DFT results

PdTeSe [P2_13]
functional: DFT-PBEsol
volume: 21.4 Å³ per atom

ScTaS6 [Pm]
functional: DFT (LDA)
volume: 18.1 Å³ per atom